Simulation summary

Compound & Space group & System & Functional & Remark & Result \\
\hline
MoSTe & P3m1 & $\mathrm{H_{i}}^{0}$ defect, 36-atom cell & r²SCAN & - & total magnetic moment per cell 1 μ_B; largest on-site spin moment 0.164 μ_B \\
Sc2S3 & R-3 & Ti substituting for Sc (site 1 of 3), 1 in 12 & v2-sregTM & - & total magnetic moment per cell 1.003 μ_B; largest on-site spin moment 0.651 μ_B \\
V$_2$Ti$_2$O$_7$ & C2/m & $\mathrm{Al_{Ti}}$ defect, 1 in 6 & r²SCAN+rVV10 & - & total magnetic moment per cell 11 μ_B; largest on-site spin moment 1.597 μ_B \\
W$_4$MoO$_{12}$ & I4/mmm & $\mathrm{O_{i}}^{0}$ defect, 34-atom cell & HSE & doubtful & total magnetic moment per cell 2.747 μ_B \\
Y2Si2O7 & P21/m & Br substituting for O (site 3 of 5), 1 in 28 & rMS-RPBEl & - & total magnetic moment per cell 1 μ_B; largest on-site spin moment 0.144 μ_B \\
Ca$_2$Ga$_2$O$_5$ & Ima2 & $\mathrm{Cd_{Ga}}$ defect (4-fold site), 25% Cd & r²SCAN & doubtful: the moment doesn't fit the electron count, so bands are partly filled on this k-mesh & total magnetic moment per cell 0.625 μ_B; largest on-site spin moment 0.166 μ_B \\
B1 PbSe & - & $\mathrm{Hf_{Pb}}$ defect, 6.25% Hf & DD-r²SCANH & doubtful: a hybrid seldom loses a moment, so this one has probably kept a false state from its start & total magnetic moment per cell 0.000 μ_B; largest on-site spin moment 0.000 μ_B \\
Ni$_2$GeO$_4$ & I4$_1$/amd & $\mathrm{Bi_{Ge}}$ defect, 1 in 4 & SOGGA & - & total magnetic moment per cell 15.01 μ_B; largest on-site spin moment 1.496 μ_B \\
BaAl$_4$O$_7$ & C2/c & $\mathrm{Zn_{Al}}$ defect (site 2 of 2), 1 in 8 & r²SCAN+D3(BJ)-ATM & - & total magnetic moment per cell 1 μ_B; largest on-site spin moment 0.216 μ_B \\
triclinic CuWO4 & P-1 & Ta substituting for W, 1 in 4 & GAM & not the ground state; doubtful: the moment doesn't fit the electron count, so bands are partly filled on this k-mesh & total magnetic moment per cell 1.935 μ_B; largest on-site spin moment 0.532 μ_B \\
layered LiRhO$_2$ & R$\bar{3}$m & $\mathrm{Cd_{Li}}$ defect, 1 in 13 & r²SCAN & doubtful: the moment doesn't fit the electron count, so bands are partly filled on this k-mesh & total magnetic moment per cell 0.854 μ_B; largest on-site spin moment 0.077 μ_B \\
awaruite (Ni$_3$Fe) & - & $\mathrm{Rh_{Ni}}$ defect, 1 in 24 & r²SCAN & doubtful & total magnetic moment per cell 42.05 μ_B \\
Li$_2$CaHfF$_8$ & I$\bar{4}$ & $\mathrm{Hf_{i}}^{0}$ defect, 24-atom cell & GGA-PBEsol & - & total magnetic moment per cell 2 μ_B; largest on-site spin moment 0.272 μ_B \\
HCrO2 & Cc & neutral Cr vacancy, 32-atom cell & r²SCAN & doubtful: the moment doesn't fit the electron count, so bands are partly filled on this k-mesh & total magnetic moment per cell 1.833 μ_B; largest on-site spin moment 2.407 μ_B \\
InAl$_3$PSb$_3$ & Pmm2 & $\mathrm{V_{Sb}}^{0}$ defect (site 3 of 3), 32-atom cell & SCAN+rVV10 & - & total magnetic moment per cell 0.998 μ_B; largest on-site spin moment 0.073 μ_B \\
β-BiTaO$_4$ & - & $\mathrm{Ir_{Ta}}$ defect (site 1 of 2), 1 in 4 & r²SCAN & - & total magnetic moment per cell 2 μ_B \\